{"formula": "Pt3PdTe4", "sg": "Cm", "case": "under biaxial strain of +1% in the (010) plane", "xc": "PBE+D3(BJ)", "atomic volume [Å³ per atom]": 22.5}
{"formula": "MoTiNbN3", "sg": "Amm2", "case": "under biaxial strain of +0.8% in the (001) plane", "xc": "r2SCAN", "atomic volume [Å³ per atom]": 10.3}
{"formula": "ordered Bi2S1.5Te1.5", "sg": "Immm", "xc": "PBE", "atomic volume [Å³ per atom]": 29.9}
{"formula": "MgZn5S6", "sg": "Cm", "xc": "PET-MAD-S 1.6+D3(BJ) (machine-learned potential)", "atomic volume [Å³ per atom]": 19.8}
{"formula": "B2NP", "sg": "Cmm2", "case": "at 2 GPa", "xc": "PBE+D3(BJ)", "atomic volume [Å³ per atom]": 11.8}
{"formula": "InAl2N3", "sg": "P3m1", "xc": "PBE", "atomic volume [Å³ per atom]": 12.4}
{"formula": "GeSc2Te4", "sg": "F222", "xc": "LDA", "atomic volume [Å³ per atom]": 27.3}
{"formula": "GaHg3", "sg": "P63/mmc", "xc": "r2SCAN", "atomic volume [Å³ per atom]": 24.2}